Calculated properties

DFT (r2SCAN) predicts that CaRhPd (Imma, #74) has a spectral extent of optical hyperbolicity of 0.00 eV and an average interband ε₂ between 800 and 2500 nm of 45.